Simulation summary

With PET-MAD-S 1.6 (machine-learned potential), we obtain for BaAu2GaIn in F222 an ω_max(Γ) of the simulation cell of 154.5 cm⁻¹.
With rVV10, we obtain for FeAs2O in Pmc21, orthorhombic (-2.4% uniaxial deformation along [100]) an ω_max(Γ) of the simulation cell of 518.4 cm⁻¹, a largest atomic spin magnetic moment of 2.851 Bohr magnetons, a total energy per atom referenced to zero strain of 3.718 meV per atom and a uniaxial stress (tension positive) of -2.568 GPa.
With r2SCAN meta-GGA, we obtain for AgBiO2 in C2/m, monoclinic an ω_max(Γ) of the simulation cell of 590.1 cm⁻¹.
With DFT (PBEsol), we obtain for YLuNi2Sb2 in P-4m2, tetragonal an ω_max(Γ) of the simulation cell of 217.5 cm⁻¹ and a formation energy referenced to the F-43m phases of YNiSb and LuNiSb of 2.528 meV per atom.
With PET-OMat-S (machine-learned potential), we obtain for Fe3GaSi2 in P6/mmm, hexagonal (+0.8% biaxial strain parallel to (0001)) an ω_max(Γ) of the simulation cell of 444.1 cm⁻¹, a total energy per atom referenced to zero strain of 2.387 meV per atom and a mean in-plane stress σ∥ (positive = tensile) of 3.427 GPa.
With HSEsol, we obtain for WS3 in P4/nmm an ω_max(Γ) of the simulation cell of 563.0 cm⁻¹.
Calculations on AsTaO4 in Pnc2, orthorhombic with r2SCAN meta-GGA yield an ω_max(Γ) of the simulation cell of 839.5 cm⁻¹.
With HSE06 hybrid DFT, we obtain for CdZnTe2 in Cm, monoclinic an ω_max(Γ) of the simulation cell of 172.2 cm⁻¹.
With PET-OMAD-S+D3(BJ) (machine-learned potential), we obtain for SbTeS in P-1, triclinic an ω_max(Γ) of the simulation cell of 312.0 cm⁻¹.
Calculations on CaZnOS in P63mc, hexagonal with r2SCAN meta-GGA yield an ω_max(Γ) of the simulation cell of 620.2 cm⁻¹.
With vdW-DF-C09, we obtain for AuTlI2Br2 in C2/c an ω_max(Γ) of the simulation cell of 210.4 cm⁻¹.
With DFT (PBEsol), we obtain for V2O5 in P-1, triclinic (at 3 gigapascals) an ω_max(Γ) of the simulation cell of 988.4 cm⁻¹.
Calculations on CaFeOTe in P21/m, monoclinic (lattice fixed to that of CaFeOSe) with r2SCAN meta-GGA yield an ω_max(Γ) of the simulation cell of 549.8 cm⁻¹.
With MACE-MPA-0 (machine-learned potential), we obtain for La3CuNi in Cmcm, orthorhombic an ω_max(Γ) of the simulation cell of 108.6 cm⁻¹.
With HSE06 hybrid DFT, we obtain for HfTiSnO6 in P312, trigonal an ω_max(Γ) of the simulation cell of 739.5 cm⁻¹ and a formation energy referenced to the P-31m phases of Ti2SnO6 and Hf2SnO6 of 14.22 meV per atom.
With r2SCAN meta-GGA, we obtain for MnGa2S2O2 in C2, monoclinic (remark: not the ground state) an ω_max(Γ) of the simulation cell of 619.2 cm⁻¹ and a formation energy referenced to the I-4 phases of MnGa2S4 and MnGa2O4 of 36.41 meV per atom.
Calculations on YGaO2S in P4mm, tetragonal with BEEF-vdW yield an ω_max(Γ) of the simulation cell of 609.4 cm⁻¹.
Calculations on A15 V3Ge in Pm-3n with PET-OMat-S (machine-learned potential) yield an ω_max(Γ) of the simulation cell of 253.0 cm⁻¹.
With DFT (PBEsol), we obtain for MgMn3OTe3 in C2, monoclinic an ω_max(Γ) of the simulation cell of 422.7 cm⁻¹.
With SevenNet-l3i5 (machine-learned potential), we obtain for Ta2NbC3 in Amm2, orthorhombic an ω_max(Γ) of the simulation cell of 688.8 cm⁻¹.
With r2SCAN meta-GGA, we obtain for Na2In4ICl5 in C2/m, monoclinic an ω_max(Γ) of the simulation cell of 170.7 cm⁻¹.
Calculations on In2AlGaSe4 in C2, monoclinic with GAM (remark: doubtful: it relaxed to a cell whose proportions differ from the given one's by over 8%) yield an ω_max(Γ) of the simulation cell of 339.6 cm⁻¹.
Calculations on NaAcPb2Se2S2 in Imm2 with MACE-MPA-0 (machine-learned potential) yield an ω_max(Γ) of the simulation cell of 202.2 cm⁻¹ and a formation energy referenced to the I4/mmm phases of NaAcPb2S4 and NaAcPb2Se4 of 4.179 meV per atom.
With PET-OMat-S (machine-learned potential), we obtain for Mo5Si in Cmmm, orthorhombic an ω_max(Γ) of the simulation cell of 287.8 cm⁻¹.